Computed values

Formula	Case	Method	Remark	Reactive adsorption energy from the gas (negative if exothermic) [eV]
AlMe2(OiPr) adsorbed on GaN(0001), with OH on three in four of the top Ga atoms and H2O on the rest	coverage 0.95 per nm², reacted: AlC5H14O (with H from the surface, on O)	r2SCAN+rVV10	not checked against measurements; the slab has an unscreened polarization field; counts from the monomer, though the vapour can be largely dimers; the surface is metastable, as it has a lower form; other products may be lower	-2.26
Si2H6 adsorbed on bare TiN(111), ending in Ti	coverage 1.08 per nm², reacted: split into Si2H3 (on Ti) and 3 × H (on Ti), 3 Si-H bonds opened	RPBE	the same calculation in r2SCAN+rVV10 missed its lab check; the slab's magnetism is unchecked; other products may be lower	-5.98
F2 adsorbed on the hydroxylated (010) surface of β-Ga2O3 bearing 5.8 terminal OH/nm² and 5.8 bridging OH/nm²	coverage 0.73 per nm², reacted: split into OHF (with OH from the surface, unbound) and F (on Ga), 1 F-F bond opened	r2SCAN+rVV10	not checked against measurements; other products may be lower	-2.46
SiMe2Cl2 adsorbed on bare monoclinic ZrO2(-111)	coverage 0.75 per nm², reacted: split into SiC2H6Cl (on O and Zr) and Cl (on Zr), 1 Si-Cl bond opened	ωB97M-V//r2SCAN+rVV10	not checked against measurements; other products may be lower	-2.99
MoF6 adsorbed on fluorinated bixbyite In2O3(111) with 3.4 bridging F per nm²	coverage 0.56 per nm², reacted: split into MoOF5 (with O from the surface, on In) and F (on In), 1 Mo-F bond opened	HSE06-D3//r2SCAN+rVV10	not checked against measurements; other products may be lower	-2.68
HBr/TiC(100), clean surface	coverage 0.82 per nm², reacted: split into Br (on Ti) and H (on C), 1 Br-H bond opened	rev-vdW-DF2	the same calculation in r2SCAN+rVV10 missed its lab check; other products may be lower	-1.53
O3 on zinc-blende ZnS(110) covered by one H2S per top-layer Zn, one third dissociated to SH + H	coverage 0.82 per nm², reacted: split into O2H (with H from the surface, on S) and SOH (with SH from the surface, on Zn), 1 O-O bond opened	RPBE-D3//r2SCAN+rVV10	not checked against measurements; other products may be lower	-2.88
ClF3/Pd(111), clean surface	coverage 0.95 per nm², reacted: split into Cl (on Pd) and 3 × F (on Pd), 3 Cl-F bonds opened	vdW-DF2	the same calculation in r2SCAN+rVV10 missed its lab check	-6.17
CF2 adsorbed on GaAs(110) with one OH on each top Ga and one H on each top As	coverage 0.74 per nm², reacted: CHOF2 (with OH from the surface, on Ga)	ωB97M-V//r2SCAN+rVV10	not checked against measurements; the surface is metastable, as it has a lower form; other products may be lower	-2.19
SiMe3(NHSiMe3) adsorbed on bare wurtzite ZnO(10-10)	coverage 0.54 per nm², reacted: split into Si2C5H16N (on O and Zn) and CH3 (on Zn), 1 Si-C bond opened	RPBE-D3//r2SCAN+rVV10	not checked against measurements; other products may be lower	-2.79
HBr/AlN(0001) with OH and H2O on the top-layer Al atoms in a 3:1 ratio	coverage 1.00 per nm², reacted: split into Br (unbound) and H (on O), 1 Br-H bond opened	ωB97M-V//r2SCAN+rVV10	not checked against measurements; the slab has an unscreened polarization field; the surface is metastable, as it has a lower form; other products may be lower	-0.91
hexafluoroacetylacetone (enol) adsorbed on bare monoclinic HfO2(001)	coverage 0.95 per nm², reacted: split into C5HO2F6 (on Hf and O) and H (on O), 1 O-H bond opened	rev-vdW-DF2//r2SCAN+rVV10	not checked against measurements; the surface is metastable, as it has a lower form; other products may be lower	-3.53